formula & symmetry & case & method & remark & defect formation enthalpy ΔH$_{f}$ [eV] \\
\hline
Sc$_{6}$Sb$_{2}$P & P-62m & Sc$_\text{i}^{×}$, 27-atom cell, chemical potentials of the pure elements & vdW-DF3-opt1 & doubtful: it includes the strain energy of another functional's geometry & 2.71 \\
ordered Sn$_{0.5}$Ge$_{0.0625}$Si$_{0.4375}$ & P-4 & V$_\text{Sn}^{×}$ (site 4 of 4), 32-atom cell, chemical potentials of the pure elements & SCAN & doubtful: it includes the strain energy of another functional's geometry & 1.85 \\
ordered In$_{0.875}$Al$_{0.125}$As & Pmm2 & V$_\text{In}^{×}$ (site 4 of 5), 32-atom cell, chemical potentials of the pure elements & SCAN+rVV10 & doubtful: it includes the strain energy of another functional's geometry & 3.75 \\
Li3TaO4 & P2/c & neutral Li vacancy (site 1 of 6), 48-atom cell, from the pure elements & LDA & doubtful: it includes the strain energy of another functional's geometry & 5.41 \\
ZrWMo$_{2}$S$_{8}$ & P-6m2 & V$_\text{S}^{×}$ (site 2 of 4), 36-atom cell, chemical potentials of the pure elements & PET-OMAD-S (machine-learned potential) & doubtful: it includes the strain energy of another functional's geometry & 3.62 \\
BaO$_{2}$ (barium peroxide) & Cmce & V$_\text{O}^{×}$ (site 2 of 2), 24-site supercell, μ_O at the O-rich limit & SevenNet-0 (machine-learned potential) & - & 0.97 \\
ZnO (zinc oxide) & Pm-3n & O$_\text{i}^{×}$, 24-site supercell, μ_Zn at the Zn-rich limit & LDA & doubtful: it includes the strain energy of another functional's geometry & 3.84 \\
CsRbCd$_{2}$P$_{2}$ & P-3m1 & Cs$_\text{Rb}^{×}$, 24-atom cell, chemical potentials of the pure elements & r²SCAN & - & 0.08 \\
CaAg$_{2}$Zn$_{9}$ & C2/m & V$_\text{Zn}^{×}$ (site 3 of 3), 36-atom cell, chemical potentials of the pure elements & HSE06 & doubtful: it includes the strain energy of another functional's geometry & 0.05 \\
La2MnZnN & P4/mmm & neutral N vacancy, 30-atom cell, from the pure elements & AM05 & doubtful: it includes the strain energy of another functional's geometry & 4.27 \\
ordered Mg$_{0.5}$Zn$_{0.5}$O & P-42$_{1}$m & Zn$_\text{Mg}^{×}$ (site 2 of 2), 32-atom cell, chemical potentials of the pure elements & r2SCAN+rVV10 & - & 2.38 \\
Ni$_{3}$Au$_{2}$CuSn$_{2}$ & Pm & V$_\text{Au}^{×}$ (next to 2 Au, 6 Ni and 4 Sn), 32-atom cell, chemical potentials of the pure elements & PBEsol & - & 0.33 \\
La$_{5}$In$_{2}$As & I4/mcm & As$_\text{In}^{×}$, 32-atom cell, chemical potentials of the pure elements & PBEsol & - & -1.53 \\
NbMo$_{3}$S$_{4}$Se$_{4}$ & P-6m2 & V$_\text{Se}^{×}$ (next to 3 Mo), 36-atom cell, chemical potentials of the pure elements & MS-PBEl & doubtful: it includes the strain energy of another functional's geometry & 2.70 \\
Ta$_{3}$MoS$_{6}$Se$_{2}$ & Imm2 & N$_\text{i}^{×}$, 24-atom cell, chemical potentials of the pure elements & LDA & doubtful: it includes the strain energy of another functional's geometry & 0.36 \\
ordered W$_{0.5}$Mo$_{0.5}$Ru$_{3}$ & P-3m1 & Mo$_\text{W}^{×}$, 48-atom cell, chemical potentials of the pure elements & BLYP & doubtful: it includes the strain energy of another functional's geometry & -0.03 \\